FeScTa(110) surface (space group Fmmm), 9.0 Å thick film / PBE (remark: doubtful) / D(E) averaged from about 0.2 eV below to about 0.2 eV above EF: 1.327 states/eV per atom
Fe2NiO3, (001) film, thickness ≈ 13 Å, Cr substituted for the outermost Fe / PBE (remark: doubtful) / D(E) averaged from about 0.2 eV below to about 0.2 eV above EF: 0.661 states/eV per atom / spin polarization near EF: -6.42 %
Mo3MnAl2 (space group P4mm), (110) surface, 4.4 Å film / PBEsol (remark: doubtful) / D(E) averaged from about 0.2 eV below to about 0.2 eV above EF: 0.933 states/eV per atom
MoNi (space group P4/mmm) / PBE / D(E) averaged from about 0.2 eV below to about 0.2 eV above EF: 1.056 states/eV per atom / Fermi velocity averaged over the Fermi surface: 3.932 10⁵ m/s
Li2PdAl (space group F-43m) / PBEsol / D(E) averaged from about 0.2 eV below to about 0.2 eV above EF: 0.376 states/eV per atom / Fermi velocity averaged over the Fermi surface: 8.342 10⁵ m/s
SnSb, (100) film, about 15 Å thick, with Si for the outermost Sn / WC (remark: doubtful) / D(E) averaged from about 0.2 eV below to about 0.2 eV above EF: 0.376 states/eV per atom
hexagonal close-packed Ru / PBE / D(E) averaged from about 0.2 eV below to about 0.2 eV above EF: 0.811 states/eV per atom / Fermi velocity averaged over the Fermi surface: 6.702 10⁵ m/s
Al2GaTi3 (space group P2/m) / LDA / D(E) averaged from about 0.2 eV below to about 0.2 eV above EF: 0.882 states/eV per atom
IrCo4 (space group C2/m) / PBE / D(E) averaged from about 0.2 eV below to about 0.2 eV above EF: 1.407 states/eV per atom / spin polarization near EF: -39.71 % / largest local spin magnetic moment μ_spin: 1.714 μB
GeSiTaTi(010) surface (space group Cm), 3.6 Å thick film / PBE / D(E) averaged from about 0.2 eV below to about 0.2 eV above EF: 1.034 states/eV per atom
HfTe2 (space group P-3m1), sheet, layer count 5 / LDA / D(E) averaged from about 0.2 eV below to about 0.2 eV above EF: 0.305 states/eV per atom
face-centered cubic Au(110) surface, 13.0 Å thick film / PBEsol+D3(BJ) / D(E) averaged from about 0.2 eV below to about 0.2 eV above EF: 0.278 states/eV per atom
ZrTiN2 (space group R-3m), (11-20) surface, 6.2 Å film / PBEsol / D(E) averaged from about 0.2 eV below to about 0.2 eV above EF: 0.495 states/eV per atom
C54 Ge2Ti(100) surface (space group Fddd), 5.0 Å thick film / MS2 / D(E) averaged from about 0.2 eV below to about 0.2 eV above EF: 0.687 states/eV per atom
Al4Ti(11-20) surface (space group R-3m), 4.4 Å thick film / r2SCAN / D(E) averaged from about 0.2 eV below to about 0.2 eV above EF: 0.632 states/eV per atom
InGaNSb (space group Cm), sheet, 1 layer / r2SCAN+rVV10+SOC (remark: doubtful) / D(E) averaged from about 0.2 eV below to about 0.2 eV above EF: 0.182 states/eV per atom